With PBE0-D3(BJ), we obtain for gaseous WO2(OiPr)2 a smallest W-O interatomic distance, central atom to ligand of 1.706 Å, a longest W–O coordination distance at the W center of 1.854 Å, an intrinsic atomic orbital (IAO) charge of the central W atom of 1.92 e and a Bader charge of the central W atom of 2.94 e.
Calculations on gaseous MoMe(CO) (name: carbonyl(methyl)molybdenum) with ωB97M-V//ωB97X-D3(BJ) (remark: the doublet is spin-contaminated, so the true gap may differ much) yield an electronic energy of the doublet state relative to the sextet state of 0.63 eV.
With B2GP-PLYP-D3(BJ)//ωB97X-D3(BJ), we obtain for the gas-phase ion-pair formation e⁻ + AuMe(C2H4) → Au(C2H4)⁺ + CH3⁻ + e⁻ (remark: not checked against measurements) a thermochemical onset at 0 K of 10.11 eV.
With RPBE, we obtain for non-defect Hf-O bond near the interface of a-In2O3 covered by a-HfO2 (1.5 Å into the amorphous HfO2 from interface 2, total charge 0, reaction: among the atoms of Hf-O + H2, a step that breaks In-O, In-O, In-O, In-O, In-O, O-Hf and H-H and forms In-O, In-O, In-O, In-O, In-O, In-O, In-O, O-H and O-H) (remark: one path at one site in one model; a more direct path may be much lower; an end point may not be fully relaxed; may include a change elsewhere in the stack; more than one step, with one saddle converged; not checked against measurements) an energy of the transition state with respect to the neutral site plus free H2 of 1.83 eV.